CaAuBi (Cmc2$_1$), magnesium atom occupying a gold lattice site (MgAu), 1 in every 8 substituted by PET-OMat-S (machine-learned potential) → substitutional energy 0.56 eV
IrAgBi2O8 (P2/m), Se substituting for Bi, 1 in 4 by optB88-vdW (remark: doubtful: it includes the strain energy of another functional's geometry) → substitutional energy 2.03 eV
NbMnFeAl (F-43m), Ta substituting for Nb, 1 in 8 by r2SCAN → substitutional energy 0.05 eV
FeIr$_3$ (P4/mmm), yttrium atom occupying an iridium lattice site (YIr) (site 2 of 2), 1 in every 24 substituted by PBEsol → substitutional energy 0.37 eV
BaAl$_2$S$_2$Se$_2$ (Cccm), oxygen atom occupying a sulfur lattice site (OS), 1 in every 8 substituted by r²SCAN+D4 → substitutional energy -1.93 eV
Ba2LaRuO6 (R-3), point defect Zn(Ru), site fraction 1/4 by r2SCAN (remark: not the ground state) → substitutional energy 3.98 eV
Cd2Hg3Se3Te2 (Cm), Br substituting for Se (site 3 of 3), 1 in 9 by r2SCAN (remark: doubtful) → substitutional energy -0.33 eV
C11b Ti$_2$Pd, gold atom occupying a palladium lattice site (AuPd), 1 in every 9 substituted by PBEsol → substitutional energy 0.40 eV
Pt$_4$Cu$_3$ (R3), palladium atom occupying a platinum lattice site (PdPt) (site 1 of 2), 1 in every 16 substituted by r2SCAN → substitutional energy 0.07 eV
WO$_3$ (P-42$_1$m), iridium atom occupying a tungsten lattice site (IrW), 1 in every 8 substituted by SCAN+rVV10 (remark: doubtful: it includes the strain energy of another functional's geometry) → substitutional energy 7.81 eV
Cd$_2$Zn$_4$S$_3$Se$_3$ (Pmm2), arsenic atom occupying a selenium lattice site (AsSe) (site 2 of 3), 1 in every 6 substituted by PBEsol → substitutional energy 1.94 eV
Pd$_3$In (Pm-3m), lead atom occupying a palladium lattice site (PbPd), 1 in every 24 substituted by r2SCAN → substitutional energy -0.26 eV
TiGeO$_4$ (Pmc2$_1$), selenium atom occupying an oxygen lattice site (SeO) (next to 2 Ge and 1 Ti), 1 in every 16 substituted by LDA (remark: doubtful: it includes the strain energy of another functional's geometry) → substitutional energy 3.84 eV
Ti$_2$Rh (I4/mmm), tantalum atom occupying a titanium lattice site (TaTi), 1 in every 18 substituted by PBEsol → substitutional energy 0.43 eV
VW$_2$CN$_2$ (P-6m2), zirconium atom occupying a tungsten lattice site (Zr$_{\mathrm{W}}$), 1 in every 8 substituted by AM05 (remark: doubtful: it includes the strain energy of another functional's geometry) → substitutional energy -1.20 eV
CdP2 (Pna21), Sn substituting for P (site 2 of 2), 1 in 16 by HSE06 (remark: doubtful: it includes the strain energy of another functional's geometry) → substitutional energy 1.58 eV
Sc$_4$RhPd$_2$In (R-3m), lithium atom occupying a palladium lattice site (LiPd), 1 in every 8 substituted by r²SCAN+SOC → substitutional energy 1.51 eV
Pd3Ag2Sn (P2/m), In substituting for Pd (next to 6 Ag, 4 Pd and 2 Sn), 1 in 12 by PET-OMAD-S (machine-learned potential) → substitutional energy 0.44 eV
PbZnS2 (P3m1), Se substituting for S (site 4 of 4), 1 in 16 by LDA (remark: doubtful: it includes the strain energy of another functional's geometry) → substitutional energy 0.09 eV
RbLi2BiCl6 (R-3), Pb substituting for Bi, 1 in 4 by PET-OMat-S (machine-learned potential) → substitutional energy 0.57 eV
MnIn$_2$S$_2$Se$_2$ (Cm), bismuth atom occupying a manganese lattice site (BiMn), 1 in every 4 substituted by r2SCAN (remark: doubtful: it includes the strain energy of another functional's geometry) → substitutional energy 1.79 eV
Sc2CrH6 (Fm-3m), V substituting for Cr, 1 in 4 by AM05 (remark: doubtful: it includes the strain energy of another functional's geometry) → substitutional energy 1.00 eV
In$_3$Ga$_5$P$_2$Sb$_6$ (Pmm2), sulfur atom occupying a phosphorus lattice site (SP) (next to 2 Ga and 2 In), 1 in every 4 substituted by LDA (remark: doubtful: it includes the strain energy of another functional's geometry) → substitutional energy -0.37 eV
HfZrCN (I-4m2), P substituting for C, 1 in 8 by PBEsol → substitutional energy 1.24 eV